First-principles data

Cd₃GaC in Pm3̄m, no. 221 by DFT-PBE -> theoretical band gap 0.00 eV
FeCoPt2 in Cmmm, +3% shear strain between [001] and [010] by DFT-r2SCAN -> density of states within about 0.4 eV of the Fermi level 0.663 states/eV per atom, spin polarisation near the Fermi level -56.77 %, largest spin moment on one atom 3.345 μB, energy relative to the unstrained cell 4.163 meV/atom, shear stress 3.273 GPa
ordered Sn₀.₅Si₀.₅O₂ in Cmmm, no. 65, (001) in-plane biaxial strain of +1% by rigid-ion Morse (force field) -> lowest optical phonon at the zone centre (negative if imaginary) -209.9 cm⁻¹
PbNb2S6, sheet by DFT-PBEsol -> mean distance to the nearest neighbour 2.507 Å, height between the outermost atoms 3.916 Å, lattice constant a 3.213 Å, lattice constant b 20.46 Å, mean distance from the Pb site to its 4 nearest neighbours 2.867 Å
PtCuAl₃ in P3̄m1, no. 164 by EAM (force field) (remark: doubtful: it relaxed to a cell whose proportions differ from the given one's by over 8%) -> shear modulus (Hill average) 10.42 GPa, Young's modulus (Hill average) 30.09 GPa, elastic constant C11 104.9 GPa, elastic constant C12 99.88 GPa, elastic constant C13 61.97 GPa, elastic constant C33 142.4 GPa
RuAu4 in R-3m, -0.75% biaxial strain in the (0001) plane by DFT-r2SCAN -> net magnetic moment 0.31 μB/atom
diantimony triselenide (Sb₂Se₃), freestanding sheet, uniaxial Δa/a_0 = +4% at fixed transverse dimensions, with a the shortest lattice vector by DFT-PBEsol -> mean distance to the nearest neighbour 2.699 Å, height between the outermost atoms 5.864 Å, shortest distance from Sb to its first shell of neighbours 2.607 Å, longest distance from Sb to its first shell of neighbours 3.024 Å
Mg₂ZnO₃ in P3̄m1, no. 164, +1.5% (0001) biaxial strain, out-of-plane dimension fixed by DFT-PBEsol (remark: without LO-TO splitting) -> highest zone-center phonon frequency 593 cm-1
Mg₆S₄TeSe in P3, no. 143, (0001) in-plane biaxial strain of -2.4% by DFT-PBEsol -> lattice constant a 7.006 Å, lattice constant c 6.789 Å, density 2.766 g/cm³, mean distance to the nearest neighbour 2.461 Å, shortest distance from Te to its first shell of neighbours 2.715 Å, longest distance from Te to its first shell of neighbours 2.785 Å
OsRuAs₄ in P2/m, no. 10, [001] axis strained uniaxially by +0.75% by DFT-PBE -> volume 17.4 Å³/atom
PbSrZr2O6 in Amm2 by DFT-PBEsol (remark: doubtful) -> mean electron effective mass 0.92 m_e
GaGeSbSe4 in I-4m2 by DFT (LDA) -> theoretical band gap 0.00 eV